First-principles data

TDDFT on the F centre (PBE0, in an embedded cluster) gives K$_{2}$MgBr$_{4}$ (space group I4/mmm, #139) a mean F-center absorption energy (TDDFT) of 2.53 eV, a TDDFT transition energy of the lowest F-center sub-band of 2.207 eV and a F-centre absorption band splitting by time-dependent density functional theory of 0.48 eV.
TDDFT on the F centre (PBE0, in an embedded cluster) predicts that ordered K$_{0.5}$Na$_{0.5}$Cl (space group R$\bar{3}$m, #166) has a mean F-center absorption energy (TDDFT) of 2.62 eV, a TDDFT transition energy of the lowest F-center sub-band of 2.44 eV and a F-centre absorption band splitting by time-dependent density functional theory of 0.28 eV.
TDDFT on the F centre (PBE0, in an embedded cluster) predicts that NaLiO (space group P4/nmm) has a mean F-center absorption energy (TDDFT) of 4.24 eV, a TDDFT transition energy of the lowest F-center sub-band of 3.99 eV and a F-centre absorption band splitting by time-dependent density functional theory of 0.37 eV.
TDDFT on the F centre (PBE0, in an embedded cluster) predicts that K$_{3}$Mg$_{2}$F$_{7}$ (space group I4/mmm, #139) has a mean F-center absorption energy (TDDFT) of 3.79 eV, a TDDFT transition energy of the lowest F-center sub-band of 3.64 eV and a F-centre absorption band splitting by time-dependent density functional theory of 0.46 eV.
TDDFT on the F centre (PBE0, in an embedded cluster) predicts that sodalite-type Ca$_{4}$Al$_{6}$O$_{12}$S (space group I$\bar{4}$3m, #217) has a mean F-center absorption energy (TDDFT) of 2.76 eV, a TDDFT transition energy of the lowest F-center sub-band of 2.761 eV and a F-centre absorption band splitting by time-dependent density functional theory of 0.00 eV.
TDDFT on the F centre (PBE0, in an embedded cluster) predicts that Rb$_{4}$OI$_{2}$ (space group I4/mmm, #139) has a mean F-center absorption energy (TDDFT) of 1.89 eV, a TDDFT transition energy of the lowest F-center sub-band of 1.82 eV and a F-centre absorption band splitting by time-dependent density functional theory of 0.20 eV.